| crystal | space group | case | theory | EA [eV] |
|---|---|---|---|---|
| BiSb3Te6 | Pm | sheet, 1 layer | PBE0@PBE | 3.84 |